## SrCd(OH)2Cl2 (space group P3m1)
r²SCAN+rVV10 results
electron density of states mass: 0.47 m_e
effective density of conduction states at 300 K: 8e+18 per cm³
distance to the next conduction band: 2.59 eV
hole mass: 4.1 m_e
hole density of states mass: 13 m_e
effective density of valence states at 300 K: 1.2e+21 per cm³